Simulation summary

With GGA-PBEsol, we obtain for β-quartz silicon dioxide (remark: doubtful: it includes the strain energy of another functional's geometry) a formation energy of -2.87 eV per atom. Experiment gives SiO2 (alpha quartz, P3121) a formation enthalpy of -910.7 kJ/mol (single crystal, 298.15 K).

Calculations on ordered AlP$_{0.25}$As$_{0.5}$Sb$_{0.25}$ [Cm] with r²SCAN (remark: doubtful: it includes the strain energy of another functional's geometry) yield a formation energy of -0.52 eV per atom.

With GGA-PBEsol, we obtain for famatinite-type Cu$_{3}$SbSe$_{4}$ a formation energy of -0.15 eV per atom. When it is measured, the formation enthalpy is -178.6 kJ/mol (298 K, EMF).

Calculations on NaAg3Ge2S6 [P1] with AM05 (remark: doubtful: it includes the strain energy of another functional's geometry) yield a formation energy of -0.32 eV per atom.

With PBE+D3(BJ), we obtain for ordered AlAs$_{0.25}$P$_{0.75}$ [P-43m] a formation energy of -0.56 eV per atom.

Calculations on ordered LuTa$_{0.5}$Nb$_{0.5}$O$_{4}$ [P2] with r²SCAN (remark: doubtful: it includes the strain energy of another functional's geometry) yield a formation energy of -3.58 eV per atom.

Calculations on Bi1 Cs2 O4 Sb1 [C2] with rSCAN (remark: doubtful: it includes the strain energy of another functional's geometry) yield a formation energy of -1.56 eV per atom.

Calculations on ordered In$_{0.8}$Al$_{0.2}$N [C2/m] with PET-OMat-S (machine-learned potential) yield a formation energy of 0.04 eV per atom.